Calculated properties

With DLPNO-CCSD(T)/CBS//B3LYP-D4 plus ωB97M-V/SMD solvation with no outer waters, we obtain for the formation of [Ti(H3SiO4)(OH)(H2O)4]²⁺ from [TiO(H2O)5]²⁺ and H4SiO4 in aqueous solution with release of H2O (ligand, in any protonation state: silicate) (remark: not checked against measurements, and ωB97M-V/SMD's mean absolute error on binding constants is 8.1 log units) a log10 equilibrium constant (25 °C) of -8.6.
With LC-ωPBE-D3(BJ)/SMD//B3LYP-D4 with no outer waters, we obtain for the aqueous equilibrium [Ge(OH)4] + C2H5NO2 ⇌ [Ge(C2H4NO2)(OH)3] + H2O (ligand, in any protonation state: acetohydroxamate) (remark: not checked against measurements, and ωB97M-V/SMD's mean absolute error on binding constants is 8.1 log units) a log10 equilibrium constant (25 °C) of 2.0.
Calculations on the ligand exchange reaction [PtCl3(OH)3]²⁻ + Cl⁻ + H⁺ → [PtCl4(OH)2]²⁻ + H2O in water with PBE0-D3(BJ)/SMD//B3LYP-D4 with 12 explicit outer waters (remark: not checked against measurements, and ωB97M-V/SMD's mean absolute error on binding constants is 1.8 log units) yield a log10 equilibrium constant (25 °C) of 5.3.
With ωB97M-V/SMD//B3LYP-D4 with 12 explicit outer waters plus a DLPNO-CCSD(T) correction found without them, we obtain for the ligand-exchange equilibrium [TeO(HO2)(OH)4]⁻ + H2O2 ⇌ [TeO(HO2)2(OH)3]⁻ + H2O in water (ligand, in any protonation state: peroxide) (remark: not checked against measurements, and ωB97M-V/SMD's mean absolute error on binding constants is 1.8 log units) a log10 equilibrium constant (25 °C) of 2.0.
Calculations on the ligand-exchange equilibrium [GeF(OH)4]⁻ + HF ⇌ [GeF2(OH)3]⁻ + H2O in water with r2SCAN-D4/SMD//B3LYP-D4 with no outer waters (remark: not checked against measurements, and ωB97M-V/SMD's mean absolute error on binding constants is 8.1 log units) yield a log10 equilibrium constant (25 °C) of 10.0.
Calculations on the aqueous equilibrium [SiO2(OH)2]²⁻ + C4H6O6 ⇌ [Si(C4H3O6)(OH)3]²⁻ + H2O (ligand, in any protonation state: L-tartrate) with r2SCAN-D4/SMD//B3LYP-D4 with no outer waters (remark: not checked against measurements, and ωB97M-V/SMD's mean absolute error on binding constants is 8.1 log units) yield a log10 equilibrium constant (25 °C) of 30.6.
Calculations on the ligand-exchange equilibrium [TeO(OH)5]⁻ + H4SiO4 ⇌ [TeO(H3SiO4)(OH)4]⁻ + H2O in water (ligand, in any protonation state: silicate) with r2SCAN-D4/SMD//B3LYP-D4 with 12 explicit outer waters (remark: not checked against measurements, and ωB97M-V/SMD's mean absolute error on binding constants is 1.8 log units) yield a log10 equilibrium constant (25 °C) of -3.8.
With r2SCAN-D4/SMD//B3LYP-D4 with no outer waters, we obtain for the ligand exchange [TaO(OH)3(H2O)2] + C2H5NO2 → [TaO(C2H4NO2)(OH)2(H2O)] + 2 H2O in water (ligand, in any protonation state: glycinate) (remark: not checked against measurements, and ωB97M-V/SMD's mean absolute error on binding constants is 8.1 log units) a log10 equilibrium constant (25 °C) of 5.0.